antipolar orthorhombic (Pbca) ZrO2 doped with 6.25 cat.% Lu, charge-compensated by oxygen vacancies on 1.56% of the O sites, +2% biaxial strain relative to the polar phase's (001) plane, lowest-energy orientation for this phase, one Zr30Lu2O63 SQS cell
functional: r2SCAN+rVV10
effective coordination number of Lu: 6.4
mean bond length of Lu: 2.234 Å
effective coordination number of Zr: 6.7
mean bond length of Zr: 2.159 Å
effective coordination number of O: 3.4
mean bond length of O: 2.160 Å